First-principles data

According to PBEsol, substitutional Zr (Mo site) at the 1/2⟨111⟩ dislocation of edge character in Mo (space group Im-3m, #229) (b = 1/2⟨111⟩, line direction ⟨112⟩, slip plane (110), defect spacing of 7.7 Å along the line) has a distance from Zr to its nearest atom (in the bulk) of 2.75 Å and a Löwdin charge of Zr (in the bulk) of -0.11 e.
At the optB88-vdW//rev-vdW-DF2 level, adsorbed O atom on CH<sub>2</sub>CHCH<sub>2</sub>-precovered Rh(111), CH<sub>2</sub>CHCH<sub>2</sub> precoverage 2.0 × 10¹⁴ cm⁻² (periodic surface cell of 1.01 square nanometres) (remark: the same calculation in rev-vdW-DF2 missed its lab check on clean surfaces) shows a formation energy (against H2O(g) and H2(g)) of 0.11 eV and a change in adsorption energy from the clean surface (positive if weaker) of -0.05 eV.
At the optB88-vdW//rev-vdW-DF2 level, the reaction Ir(acac)3* → Ir(CH3C(O)CHC(CH2)O)(acac)2* + H* on Al/Ir-terminated IrAl(110) (acac: acetylacetonate) (remark: the same calculation in rev-vdW-DF2 missed its lab check) shows an activation barrier from the adsorbed reactant of 0.68 eV and an energy of the transition state relative to the gas-phase reactant of -0.78 eV.
According to B2GP-PLYP-D3(BJ)//ωB97X-D3(BJ), the reaction Rh(NH<sub>3</sub>)(g) + e⁻ → Rh⁻(g) + NH<sub>3</sub>⁺(g) + e⁻ (remark: not checked against measurements; an atom's spin-orbit lowering may be too small) has a thermochemical threshold energy at 0 K of 9.96 eV.
At the ωB97X-D3(BJ) level, MoCl<sub>4</sub> + SiH<sub>2</sub> → Mo(SiH<sub>2</sub>Cl)Cl<sub>3</sub> (insertion, gas phase) shows a Hirshfeld charge on the Mo in the product of 0.49 e and a Hirshfeld charge on the Si in the product of 0.17 e.
At the r²SCAN level, an O atom (bonded to 2 In and 2 Ga at 1.89 to 2.57 Å) in amorphous In-Ga-Zn-O (In:Ga:Zn = 2:2:1) (sample 2, generated by quenching, no defect introduced) (remark: such values missed their lab check; a learned potential made the glass) shows a quadrupole coupling C_Q of ¹⁷O of -3.01 MHz and a field-gradient asymmetry η of 0.83.
At the LC-ωPBE-D3(BJ)/SMD//B3LYP-D4 with no outer waters and a literature proton hydration energy level, the addition of H⁺ and Cl⁻ to neutral [Sb(OH)<sub>3</sub>] in water to form [SbCl(OH)<sub>2</sub>] with elimination of H<sub>2</sub>O (remark: not checked against measurements, and ωB97M-V/SMD's mean absolute error on binding constants is 8.1 log units) shows a log10 of the equilibrium constant at 25 °C of 9.1.
At the r²SCAN level, an Ir substitutional on Hf in hafnium oxide HfO<sub>2</sub> (space group Pca2<sub>1</sub>, #29) shows a distance from the Ir atom to its nearest neighbour, O (charge -3) of 2.01 Å and a displacement of the Ir atom from the lattice site (charge -3) of 0.99 Å.